According to Ziman's formula (on r²SCAN's electron-phonon coupling, with PBEsol's spin-orbit correction), SrAuGa (space group Imm2) has a rise of the phonon-limited resistivity with temperature at 300 K in r2SCAN, with any correction for spin-orbit coupling of 0.345 % per K. According to Ziman's formula (on r²SCAN's electron-phonon coupling, with PBEsol's spin-orbit correction), Ti₂HfC₃ (space group Immm, no. 71) has a rise of the phonon-limited resistivity with temperature at 300 K in r2SCAN, with any correction for spin-orbit coupling of 0.516 % per K. At the Ziman's formula (on r²SCAN's electron-phonon coupling, with PBEsol's spin-orbit correction) level, Zr₅Sb₃O (space group P6₃/mcm, no. 193) shows a rise of the phonon-limited resistivity with temperature at 300 K in r2SCAN, with any correction for spin-orbit coupling of 0.357 % per K. At the Ziman's formula (on r²SCAN's electron-phonon coupling, with PBEsol's spin-orbit correction) level, Sn₅Ba₃ (space group Cmcm, no. 63) shows a rise of the phonon-limited resistivity with temperature at 300 K in r2SCAN, with any correction for spin-orbit coupling of 0.342 % per K.